We ran B2GP-PLYP-D3(BJ)//ωB97X-D3(BJ) on the gas-phase dissociative ionization e⁻ + TaO(OH) → TaO + OH⁺ + 2 e⁻ (remark: not checked against measurements) and found that its thermodynamic threshold (T = 0 K) is 17.88 eV.
When the formation of the NH2⁺/RuCl3⁻ ion pair in electron collisions with free RuCl3(NH2) molecules is calculated with B2GP-PLYP-D3(BJ)//ωB97X-D3(BJ) (remark: not checked against measurements), the thermodynamic threshold (T = 0 K) is 10.10 eV.
We ran r2SCAN-D4//ωB97X-D3(BJ) on the gas-phase electron-impact dissociative ionization e + AuI$_{2}$ → AuI⁺ + I + 2e (remark: not checked against measurements) and found that its thermodynamic threshold (T = 0 K) is 11.37 eV.
We ran r2SCAN-D4//ωB97X-D3(BJ) on the gas-phase dissociative electron attachment e⁻ + MoO2(acac)2 → MoO2(acac)⁻ + acac (acac: acetylacetonato) (remark: not checked against measurements; a ground state's spin is unsure) and found that its thermodynamic threshold (T = 0 K) is 1.81 eV.
When the gas-phase ion-pair formation e⁻ + AlMe → Al⁺ + CH3⁻ + e⁻ is calculated with CCSD(T)//ωB97X-D3(BJ) (remark: not checked against measurements), the thermodynamic threshold (T = 0 K) is 8.95 eV.
We ran PBE0-D3(BJ)//ωB97X-D3(BJ) on the gas-phase ion-pair formation e⁻ + GeMe2(tBu) → GeMe(tBu)⁺ + CH3⁻ + e⁻ (remark: not checked against measurements) and found that its thermodynamic threshold (T = 0 K) is 9.50 eV.
We ran r2SCAN-D4//ωB97X-D3(BJ) on the dipolar dissociation (DD) channel e⁻ + ZrCl$_{2}$(OH)$_{2}$ → [OH]⁻ + [ZrCl$_{2}$(OH)]⁺ + e⁻ (gas phase) (remark: not checked against measurements) and found that its thermodynamic threshold (T = 0 K) is 11.00 eV.
When the gas-phase ion-pair formation e⁻ + SiHMe(OEt) → SiMe(OEt)⁺ + H⁻ + e⁻ is calculated with ωB97M-V//ωB97X-D3(BJ) (remark: not checked against measurements), the thermodynamic threshold (T = 0 K) is 9.19 eV.
When the gas-phase dissociative electron attachment e⁻ + TiCpCl2 → TiCpCl + Cl⁻ is calculated with r2SCAN-D4//ωB97X-D3(BJ) (remark: not checked against measurements), the thermodynamic threshold (T = 0 K) is 1.02 eV.
When the gas-phase dissociative electron attachment e⁻ + N2F4 → NF2⁻ + NF2 (parent molecule: tetrafluorohydrazine) is calculated with PBE0-D3(BJ)//ωB97X-D3(BJ) (remark: not checked against measurements), the thermodynamic threshold (T = 0 K) is -0.21 eV.
When the gas-phase ion-pair formation e⁻ + PH(NHMe)2 → P(NHMe)2⁺ + H⁻ + e⁻ is calculated with B2GP-PLYP-D3(BJ)//ωB97X-D3(BJ) (remark: not checked against measurements), the thermodynamic threshold (T = 0 K) is 8.18 eV.
We ran CCSD(T)//ωB97X-D3(BJ) on the gas-phase electron-impact dissociative ionization e + CFCl$_{2}$ → CCl$_{2}$⁺ + F + 2e (remark: not checked against measurements) and found that its thermodynamic threshold (T = 0 K) is 13.31 eV.